DFT results

Task: estimate the AMSET without the carriers' screening of phonons (r²SCAN's bands fitted to HSE06's, with spin-orbit coupling) result for CaSn2N2 in R-3m, #166 (temperature: 600, bands: hse06, carriers: holes, doping: 19).
Answer: inverse hole lifetime due to polar phonons in the impurity-free crystal at 600 K 206.2 per ps and Seebeck coefficient calculated with AMSET at 600 K and a hole concentration of 10¹⁹ cm⁻³ 584 uV/K

Task: estimate the AMSET without the carriers' screening of phonons (r²SCAN's bands fitted to HSE06's, with spin-orbit coupling) result for Sb2Te3 in P-3m1 (temperature: 600, bands: hse06, carriers: holes, doping: 19).
Answer: inverse hole lifetime due to polar phonons in the impurity-free crystal at 600 K 52.1 per ps and Seebeck coefficient calculated with AMSET at 600 K and a hole concentration of 10¹⁹ cm⁻³ 207 uV/K

Q: What does AMSET without the carriers' screening of phonons (r²SCAN's bands fitted to HSE06's, with spin-orbit coupling) give for Sr2HgSn in Fm-3m, #225 (temperature: 600, bands: hse06, carriers: holes, doping: 19)?
A: The inverse hole lifetime due to polar phonons in the impurity-free crystal at 600 K is 20.5 per ps and the Seebeck coefficient calculated with AMSET at 600 K and a hole concentration of 10¹⁹ cm⁻³ is 94 uV/K.

Task: estimate the AMSET without the carriers' screening of phonons (r²SCAN's bands fitted to HSE06's, with spin-orbit coupling) result for MgSb2 in I4122, #98 (temperature: 600, bands: hse06, carriers: holes, doping: 19).
Answer: inverse hole lifetime due to polar phonons in the impurity-free crystal at 600 K 54.1 per ps and Seebeck coefficient calculated with AMSET at 600 K and a hole concentration of 10¹⁹ cm⁻³ 436 uV/K